DFT (r2SCAN) predicts that K2Ga2As2O7 in P-3m1 has an electron eff. mass (ab plane) of 2.4 m₀ and a m_e* along c of 1.1 m₀.
DFT (r2SCAN) predicts that SrNi9P5 in P63/mmc has a ⟨V_Bader⟩(Sr) of 18.2 Å3, a ⟨V_Bader⟩(Ni) of 11.1 Å3 and a ⟨V_Bader⟩(P) of 15.0 Å3.
r2SCAN+rVV10 gives Ba2LaPt in Amm2 a resistivity × MFP, worst axis of 45.3 ×10⁻¹⁶ Ω m² and a current spin polarization of -1 %.
r2SCAN+rVV10 predicts that C18H10N2SSe in Pmn21 has an electric field gradient V_zz at N of -9.36 ×10²¹ V/m², an asymmetry parameter of the electric field gradient at N of 0.28, a N quadrupolar coupling constant C_Q (absolute value) of 4.63 MHz, a highest ν_NQR(N) of 3.79 MHz, an electric field gradient V_zz at Se of -54.7 ×10²¹ V/m² and an asymmetry parameter of the electric field gradient at Se of 0.55.
DFT (r2SCAN) predicts that HfFe4In in F-43m has an imaginary part of the dielectric constant due to interband transitions at 0.5 eV of 114, an imaginary part of the dielectric constant due to interband transitions at 0.75 eV of 79, an imaginary part of the dielectric constant due to interband transitions at 1 eV of 39, an imaginary part of the dielectric constant due to interband transitions at 1.25 eV of 25, an imaginary part of the dielectric constant due to interband transitions at 1.5 eV of 25 and an imaginary part of the dielectric constant due to interband transitions at 2 eV of 25.
DFT (r2SCAN) gives Sr2PtSn6 in P-3m1 an average partial charge on strontium by Bader partitioning of 1.35 e, an average partial charge on platinum by Bader partitioning of -1.18 e and an average partial charge on tin by Bader partitioning of -0.25 e.
DFT (r2SCAN) predicts that Y5Mg4Ru4 in I4/m has an atomic volume of 21.3 Å³ per atom.
DFT (r2SCAN) gives Sr2Mg in I4/mmm an atomic volume of 43.5 Å³ per atom.
r2SCAN+rVV10 gives the 237Np Mössbauer parameters of Ba4NpSe6 in R-3c a chemical isomer shift of neptunium with respect to NpAl2 of 0.00 mm/s.
DFT (r2SCAN) gives La3Sc2S7 in C2/m a resistivity × MFP, worst axis of 423 ×10⁻¹⁶ Ω m².
r2SCAN+rVV10 predicts that Sr3RhBi3 in C2/m has a NN Rh–Bi separation of 2.68 angstrom, a d_NN(Bi–Bi) of 3.04 angstrom and a NN Sr–Bi separation of 3.31 angstrom.
DFT (r2SCAN) predicts that Ba2AuSi2 in C2/m has an elastic stiffness constant C44 of 31.3 GPa, an elastic stiffness constant C55 of 25.2 GPa, an elastic stiffness constant C66 of 20.3 GPa, an elastic stiffness constant C15 of 1.3 GPa, an elastic stiffness constant C25 of -0.6 GPa and an elastic stiffness constant C35 of 5.7 GPa.
DFT (r2SCAN) gives Rb2CuAuF6 in I4/mmm a NN Cu–F separation of 1.86 angstrom, a NN Au–F separation of 2.11 angstrom and a NN Rb–F separation of 3.00 angstrom.
DFT (r2SCAN) gives Mn2PdPt5 in Pbam a magnetization of 0.91 T and a spin polarisation at the Fermi level of 12 %.
r2SCAN+rVV10 predicts that C4H6NiS6 in P21/c has an E_form of -0.08 eV per atom.
r2SCAN + SOC gives CsTe4 in P21/c a spin-orbit-induced spin splitting in the valence band of 0.00 meV, an α (VB spin splitting) of 0.00 eV Å, a CB spin splitting of 0.00 meV and a conduction-band spin-splitting constant α of 0.00 eV Å.
DFT (r2SCAN) gives Sr3Rh4Sb4 in I-43m an imaginary part of the dielectric constant due to interband transitions at 3 eV of 10 and an imaginary part of the dielectric constant due to interband transitions at 5 eV of 6.6.
DFT (r2SCAN) predicts that Bi3TaO7 in C2221 has an effective hole mass parallel to a of 1.6 m₀, a hole effective mass along the b axis of 2.6 m₀ and an effective hole mass along the crystallographic c axis of 5.1 m₀.
DFT (r2SCAN) predicts that RhPt2 in P-3m1 has an average partial charge on rhodium by Bader partitioning of 0.20 e and an average partial charge on platinum by Bader partitioning of -0.10 e.
DFT (r2SCAN) gives Sr3Cu4Ga2 in C2/m a bulk elastic modulus of 50 GPa.
r2SCAN+U predicts that Gd2Ni2O5 in P4/mmm has a splitting between the top valence band and the next same-spin band of 0.01 eV.
DFT (r2SCAN) predicts that Sc4Pd2Cu in R-3m has a plasma frequency of 3.40 eV, a Fermi velocity v_F (rms) of 3.49 ×10⁵ m/s, a ρ·λ of 15.7 ×10⁻¹⁶ Ω m², a lowest plasma frequency ω_p of 3.39 eV, a maximum plasma frequency of 3.44 eV and a ρλ along the most favorable axis of 15.0 ×10⁻¹⁶ Ω m².
r2SCAN+U predicts that Ba3MgNp2O9 in C2 has an O 2p orbital occupancy per atom of 4.9 and a centre of gravity of the occupied O 2p states with respect to the top of the valence band of -3.00 eV.
DFT (r2SCAN) predicts that CoRh4Zn2Sn in P4/mmm has an electric field gradient V_zz at Co of -13.1 ×10²¹ V/m², an asymmetry parameter of the electric field gradient at Co of 0.00, a Co quadrupolar coupling constant C_Q (absolute value) of 133 MHz, a highest ν_NQR(Co) of 28.4 MHz, an electric field gradient V_zz at Rh of 1.00 ×10²¹ V/m² and an asymmetry parameter of the electric field gradient at Rh of 0.22.